PET-OMAD-S (machine-learned potential) run on Ti3Bi (Pm-3n) finished: formation energy = -0.2 eV per atom
DFT-PBEsol run on KLiMgTe2 (I-4m2) finished: formation energy = -1.0 eV per atom
WC run on KLiTe (Pnma) (remark: doubtful: it includes the strain energy of another functional's geometry) finished: formation energy = -1.0 eV per atom
DFT (r2SCAN) run on CaO6Sc2Ti (R3) finished: formation energy = -3.6 eV per atom
DFT (r2SCAN) run on Cu2PtZn3Zr3 (P-62m) (remark: doubtful: it relaxed to a cell whose proportions differ from the given one's by over 8%) finished: formation energy = -0.5 eV per atom
hybrid DFT (HSE06) run on CaIrZr (P4/nmm) (remark: doubtful: it includes the strain energy of another functional's geometry) finished: formation energy = -0.6 eV per atom
PBEsol+D3(BJ) run on Ba2CdO6Zn3 (C2) finished: formation energy = -1.9 eV per atom
PET-OMat-S (machine-learned potential) run on InNa2PS4 (I-42m) finished: formation energy = -0.7 eV per atom